Crystal & System & Method & Distance between Mn and its nearest neighbor B in the +2 charge state [Å] & Distance between Mn and its nearest neighbor B in the +1 charge state [Å] & Distance between Mn and its nearest neighbor B in the -1 charge state [Å] \\
\hline
c-boron nitride & Mn$_{i}$ & DD-RSH-CAM & 1.79 & 1.78 & 1.81 \\